DFT results

## clean TiN(100), surface Ti atom (bonded to 5 N, and to N of the adsorbate; level with the adsorbate-free surface's top heavy atom; one of 2 alike) beside intact adsorbed Hf(NMe2)4, coverage 0.86 per nm²
r²SCAN+rVV10 results
shortest bond length Ti-N: 2.08 Å
longest bond length Ti-N: 2.17 Å
bond length Ti-N (to the adsorbate): 2.29 Å

## clean RuAl(110), Ti atom (bonded to 4 N, and to Al of the surface) of intact adsorbed Ti(NMe2)4, coverage 1.00 per nm²
r²SCAN+rVV10 results
shortest bond length Ti-N: 1.95 Å
longest bond length Ti-N: 2.06 Å
bond length Ti-Al (to the surface): 3.01 Å
height above the adsorbate-free surface's top heavy atom: 2.7 Å